With r2SCAN+rVV10, we obtain for the (1 1 0) tetragonal magnesium cyanamide surface (space group I-42d) an E_surf of 0.62 J m⁻².
Calculations on the (33-1) surface of Cd3Te2Se (space group Cc) with r2SCAN+rVV10 yield an E_surf of 0.40 J m⁻².
Calculations on the (10-11) rhombohedral Ca2RhZn3 surface (space group R-3m) with r2SCAN meta-GGA yield an E_surf of 0.84 J m⁻².
With r2SCAN+rVV10, we obtain for the (1 1 1) cubic Hf3Zn3O surface (space group Fd-3m) an E_surf of 1.97 J m⁻².
With r2SCAN meta-GGA, we obtain for the (3 1 1) orthorhombic Mn5Co3 surface (space group Cmmm) an E_surf of 2.42 J m⁻².
Calculations on the (1 1 6) tetragonal ZrGaGe surface (space group I41/amd) with r2SCAN meta-GGA yield an E_surf of 1.34 J m⁻².
Calculations on the (0001) trigonal zirconium phosphite surface (space group P-3m1) with r2SCAN+D4 yield an E_surf of 0.13 J m⁻².
Calculations on the (1 0 2) tetragonal MgCdSn2As4 surface (space group I-4) with r2SCAN meta-GGA yield an E_surf of 0.64 J m⁻².
Calculations on the (2 1 0) cubic Laves phase erbium dialuminide surface with r2SCAN meta-GGA yield an E_surf of 1.55 J m⁻².
Calculations on the (01-15) 6R-calcium disilicide surface (space group R-3m) with r2SCAN meta-GGA yield an E_surf of 1.01 J m⁻².
Calculations on the (1 3 0) orthorhombic V3CAs surface (space group Cmcm) with r2SCAN meta-GGA yield an E_surf of 1.35 J m⁻².
Calculations on the (0 0 1) monoclinic CaAl(HPO4)(PO4)·2H2O surface (space group P21) with r2SCAN+rVV10 yield an E_surf of 0.59 J m⁻².
Calculations on the (1 1 1) elpasolite Rb2NaYF6 surface (space group Fm-3m) with r2SCAN meta-GGA yield an E_surf of 0.46 J m⁻².
With r2SCAN meta-GGA, we obtain for the (1 0 0) tetragonal palladium(II) selenide surface (space group P42/m) an E_surf of 0.80 J m⁻².
With r2SCAN meta-GGA, we obtain for the (0001) surface of PrMg2Ni8Pd (space group R-3m) an E_surf of 1.65 J m⁻².
With r2SCAN+rVV10, we obtain for the (2 0 -1) monoclinic Tl2ZrS3 surface (space group P21/m) an E_surf of 0.30 J m⁻².
With r2SCAN+rVV10, we obtain for the (0 1 0) orthorhombic BaCaBi3 surface (space group Pnna) (remark: perhaps lowered by a distortion) an E_surf of 0.56 J m⁻².
Calculations on the (211) surface of CaMo2O4 (space group Fd-3m) with r2SCAN+U (remark: may be polar) yield an E_surf of 1.62 J m⁻².
Calculations on the (2 1 0) antiperovskite Y3InC surface with r2SCAN meta-GGA yield an E_surf of 1.56 J m⁻².
With r2SCAN meta-GGA, we obtain for the (1 1 0) cubic NdZn3V4O12 surface (space group Im-3) an E_surf of 1.32 J m⁻².
Calculations on the (1 1 0) cubic Sc4Sb3 surface (space group I-43d) with r2SCAN meta-GGA yield an E_surf of 1.04 J m⁻².
Calculations on the (10-11) rhombohedral Zn2In2O5 surface (space group R3m) with r2SCAN meta-GGA yield an E_surf of 1.11 J m⁻².
With r2SCAN meta-GGA, we obtain for the (101) surface of PdBe3 (space group I4/mmm) an E_surf of 2.03 J m⁻².
With r2SCAN+rVV10, we obtain for the (3 3 -1) monoclinic Mg3Te2Se surface (space group Cc) an E_surf of 0.51 J m⁻².
Calculations on the (3 0 1) tetragonal Zr5Al3 surface (space group I4/mcm) with r2SCAN meta-GGA yield an E_surf of 1.89 J m⁻².
Calculations on the (102) surface of Ga2GeS (space group I-42d) with r2SCAN meta-GGA yield an E_surf of 0.72 J m⁻².
Calculations on the (1 1 0) pyrochlore bismuth stannate surface (space group Fd-3m) with r2SCAN meta-GGA (remark: may be polar) yield an E_surf of 1.19 J m⁻².
With r2SCAN+rVV10, we obtain for the (1 0 0) orthorhombic MgCuAs surface (space group Pnma) (remark: may be polar) an E_surf of 1.04 J m⁻².
Calculations on the (114) surface of Ni5InAl2 (space group I4/mmm) (no spin) with r2SCAN meta-GGA yield an E_surf of 1.65 J m⁻².
With DFT (PBEsol), we obtain for the (0 0 1) tetragonal BeGa2S4 surface (space group I-42m) an E_surf of 0.69 J m⁻².
Calculations on the (1 0 1) orthorhombic Ca3CuSi2 surface (space group Pnma) with r2SCAN+rVV10 yield an E_surf of 0.72 J m⁻².
With r2SCAN+rVV10, we obtain for the (1 0 2) monoclinic MoSb2Se surface (space group P21/c) an E_surf of 0.59 J m⁻².